DFT results

At the r2SCAN level, Ag diffusion by exchange with a vacancy in RuAl (Pm-3m) (on Al's site, paired with a vacancy of Al) (remark: this method missed its lab check; a structure wasn't relaxed in its final electronic state; a lower, disordered structure isn't counted; an upper bound; the vacancy wasn't relaxed in its final electronic state) shows an activation energy of diffusion at a fixed vacancy concentration of 2.96 eV.
According to PBEsol on r²SCAN geometries, Sn migration by the vacancy mechanism in CuAl2 (I4/mcm) (on Al's site, paired with a vacancy of Al) (remark: the same calculation in r2SCAN missed its lab check; an upper bound) has an activation energy of diffusion at a fixed vacancy concentration of 0.50 eV.
According to r2SCAN, W migration by the vacancy mechanism in Ti2N (P42/mnm) (on Ti's site, paired with a vacancy of Ti) (remark: this method missed its lab check) has an activation energy of diffusion at a fixed vacancy concentration of 3.38 eV.
According to r2SCAN, Cu diffusion by exchange with a vacancy in NiAl (Pm-3m) (on Ni's site, paired with a vacancy of Ni) (remark: this method missed its lab check; an upper bound) has an activation energy of diffusion at a fixed vacancy concentration of 2.82 eV.